Computed values

[DFT (r2SCAN)] OsAl in Pm-3m, I trapped at a vacancy of Al, I next to 8 Os and 6 Al, including the vacancy's formation, I taken from I2 gas, removed Al referred to the pure element (remark: not checked against measurements): solution energy without ZPE correction = 4.86 eV, E_sol (with ZPE) = 4.89 eV